Computed values

B1 CsF by GGA-PBEsol => reciprocal of the direction-averaged inverse hole effective mass 1.802 mₑ
Sn2WZrSe4S4 (No. 12), +0.75% biaxial strain in the (100) plane by revPBE => energy difference ΔE with respect to the unstrained lattice 0.434 meV/atom, half-trace of the in-plane stress tensor (compression negative) 0.397 GPa
TiCdCl6, ultrathin sheet, +2.4% biaxial strain in its plane by HSE06 hybrid DFT => E_vac − E_CBM 5.40 eV
Al2GaIn5P6Sb2 (No. 6) by r2SCAN meta-GGA => computed energy band gap 0.00 eV
ZnMgSe2 (No. 166), +2% uniaxial strain along [0001] by r2SCAN meta-GGA => electron band mass 0.24 mₑ
SnSb (No. 123), -0.75% uniaxial strain along [110] by GGA-PBEsol (remark: doubtful) => mean carrier speed at the Fermi energy 11.42 10⁵ m/s
NiCuIn (P3m1) by LAK (remark: doubtful: it includes the strain energy of another functional's geometry) => heat of formation 0.06 eV per atom
PdNi3Ge2Si2 (Pm), -1.5% biaxial strain in the (010) plane by GGA-PBE => electronic DOS in a window of about ±0.2 eV centered on the Fermi energy 0.286 states/eV per atom, energy difference ΔE with respect to the unstrained lattice 3.406 meV/atom, half-trace of the in-plane stress tensor (compression negative) -2.603 GPa
Al2AsSb (P-4m2) by GGA-PBEsol => B0 62 GPa
InScN2 (No. 123) by GGA-PBEsol => average volume per atom 11.9 Å^3/atom
Co2Zr2PSb (No. 160) by GGA-PBE => average volume per atom 17.2 Å^3/atom
Al2RhRu (No. 123), -1% uniaxial strain along [110] by GGA-PBE => lowest Γ-point phonon frequency excluding acoustic modes (imaginary reported as negative) 135.6 1/cm